Simulation summary

Within r2SCAN+U, Rb₂KWF₆ (Fm3̄m) is found to have a Bader partial charge averaged over Rb sites of 0.92 e, a Bader partial charge averaged over K sites of 0.88 e, a Bader partial charge averaged over W sites of 2.18 e and a Bader partial charge averaged over F sites of -0.82 e. Na₂PuSnS₄ (P2/m) was studied in r²SCAN, where its Pu-projected spin moment magnitude from a calculation with spin-orbit coupling equals 4.40 Bohr magnetons. Within r²SCAN, Gd₃Ni₇B₂ (P6₃/mmc) is found to have a relative change in magnetic moment per unit volumetric strain, (dM/M)/(dV/V) of 0.29 and a B of 143 GPa. Mg₂H₃F (Cmcm) was studied in r²SCAN, where its volume per atom equals 10.3 Å³ per atom. CaScTiIr2 (I-4m2) was studied in r²SCAN, where its interband imaginary permittivity ε″ at 0.5 eV equals 43, its interband imaginary permittivity ε″ at 0.75 eV equals 26, its interband imaginary permittivity ε″ at 1 eV equals 20, its interband imaginary permittivity ε″ at 1.25 eV equals 19, its interband imaginary permittivity ε″ at 1.5 eV equals 17 and its interband imaginary permittivity ε″ at 2 eV equals 16. Within r²SCAN, La₂Pd₃AuGe₄ (P4̄m2) is found to have an elastic stiffness C11 of 176 GPa, an elastic stiffness C12 of 63.4 GPa, an elastic stiffness C13 of 97.5 GPa, an elastic stiffness C33 of 164 GPa, an elastic stiffness C44 of 52.4 GPa and an elastic stiffness C66 of 27.8 GPa. Sr₂PN₃ (Cmcm) was studied in HSE, where its calculated minimum direct band gap equals 3.07 eV and its calculated band gap with SOC equals 2.83 eV. Within r²SCAN, CaTiS₃ (P1) is found to have an elastic stiffness C45 of 1.2 GPa, an elastic stiffness C46 of -1.2 GPa and an elastic stiffness C56 of -3.8 GPa. Within r²SCAN, Mg₄GeSi (P4/mmm) is found to have an EFG V_zz (Mg) of 0.056 ×10²¹ V/m², a Mg-site field-gradient asymmetry parameter of 1, an absolute value of eQV_zz/h at the magnesium nucleus of 0.267 MHz, a max. NQR freq. (Mg) of 0.071 MHz, an EFG V_zz (Ge) of 0.23 ×10²¹ V/m² and a Ge-site field-gradient asymmetry parameter of 0.00. Within r²SCAN, UTeF (P6̄m2) is found to have a J_s of 0.50 T and a spin polarization at E_F of 88 %. Within HSE, RbSbB₂O₆ (Pmn2₁) is found to have a calculated minimum direct band gap of 5.27 eV, a calculated band gap with SOC of 4.83 eV and a calculated direct gap E_g,dir with spin-orbit coupling included of 5.28 eV. K₅I₄Cl (Immm) was studied in r2SCAN+rVV10, where its formation energy equals -1.79 eV/atom. Within r2SCAN+rVV10, Tl₂SiSeS₂ (P1̄) is found to have an energy separation between the two highest valence bands of 0.13 eV. C₂₈H₄₀B₂N₈Ni (P1̄) was studied in r2SCAN+rVV10 shifted to the HSE06 gap, where its long-wavelength index of refraction equals 1.66, its ε_inf equals 2.77, its 589 nm refractive index equals 1.68, its long-wavelength refractive-index anisotropy equals 0.108, its refractive-index anisotropy at 589 nm equals 0.114 and its V_d equals 54. Within r²SCAN, Na₃In₂GaO₆ (C2/m) is found to have an electron effective mass along b of 0.29 mₑ, a m_e*[100] of 0.29 mₑ and an electron effective mass perpendicular to the ab plane of 0.38 mₑ. AgNiSnS4 (Imma) was studied in r²SCAN, where its DOS at the Fermi level equals 0.26 per eV per atom. Within r²SCAN, CsRu(SO4)2 (R-3) is found to have a hole effective mass in the ab plane of 9.3 mₑ. Within r2SCAN+U, brownmillerite-type Sr₂MnAlO₅ is found to have an E(VB) − E(VB−1) in the spin channel of the valence-band maximum of 0.14 eV. Sr2CuAu3As4 (P-4m2) was studied in r²SCAN, where its ε′(633 nm) equals 6.4 and its imaginary dielectric function ε_2(633 nm) equals 12. Cs₄MnBr₆ (R3̄c) was studied in r2SCAN+U+rVV10, where its mean atoms-in-molecules (AIM) basin volume for Cs equals 38.7 Å3, its mean atoms-in-molecules (AIM) basin volume for Mn equals 12.8 Å3 and its mean atoms-in-molecules (AIM) basin volume for Br equals 40.7 Å3. AcUS₄ (C2/c) was studied in r2SCAN+rVV10, where its first-neighbor distance r(U–S) equals 2.45 angstrom and its first-neighbor distance r(Ac–S) equals 2.97 angstrom. Zr3TiCo3 (C2/m) was studied in r²SCAN, where its elastic stiffness C46 equals 0.7 GPa. Within r²SCAN, CaCuAgSi₂ (I4̄m2) is found to have a σ_abs/V for a small spherical nanoparticle in water at λ = 400–700 nm of 18 μm²/μm³ and a σ_abs/V for a small spherical nanoparticle in water at λ = 700–1350 nm of 10 μm²/μm³. Within r²SCAN, Mo₂O₄(P₂O₇) (Pnma) is found to have a formation energy of -2.17 eV/atom.